Simulation summary

formula  system  theory  remark  core-level Ti 2p3/2 binding-energy shift (relative to the substrate's own line) [eV]
clean TiN(100)  surface Ti atom (bonded to 5 N, and to Cl of the adsorbate; level with the adsorbate-free surface's top heavy atom; one of 4 alike) beside intact adsorbed SnCl4, adsorbed at an areal density of 0.86/nm²  PBEsol ΔSCF on r2SCAN+rVV10 geometries  its lab check passed, but had no case like this  0.23